rev-vdW-DF2 predicts that the band of the symmetric Si-C stretch of CH3 bonded to Si (mixed with the symmetric Si-O stretch of O bonded to two Si; one mode per cell) at the reacting site before the step O-SiMe3* + [AlMe2(OiPr)]2 → O-Al2Me3(OiPr)2* + SiMe4 (earlier: SiMe3(NMe2) binds at O-H and loses NMe2 as HNMe2) on α-cristobalite SiO₂(101) slab bearing 4.9 single silanols (≡Si-OH) per square nanometer of surface (lateral cell size 1.6 nm²) (remark: not checked against measurements; less sure, as it couples to atoms that were held) has an I_IR per cell (E ⊥ surface) of 4.4 km/mol.